Calculated properties

Calculations on orthorhombic TlOCl (thallium oxychloride) (Pmmn) with HSE06+D3 yield a calculated band-gap energy of 1.95 eV.
With r2SCAN+rVV10, we obtain for cubic La<sub>2</sub>IrAu (Fm-3m) (spin-unpolarized) a crystal density of 11.37 g/cm3, an atomisation energy per atom of 5.70 eV per atom and a density of states at the Fermi level of 0.67 per eV per atom.